Calculated properties

r2SCAN+rVV10 and r2SCAN run on Cd5TeSe4 (space group P3m1) finished: elastic constant (C11) = 70.4 GPa, elastic constant (C12) = 44.3 GPa, elastic constant (C13) = 37.7 GPa, elastic constant (C33) = 80.1 GPa, elastic constant (C44) = 11.5 GPa, elastic constant (C14) = -0.6 GPa
r2SCAN+rVV10 and r2SCAN run on γ-selenium dioxide (space group #26) finished: elastic constant (C44) = 10.1 GPa, elastic constant (C55) = 13.0 GPa, elastic constant (C66) = 17.2 GPa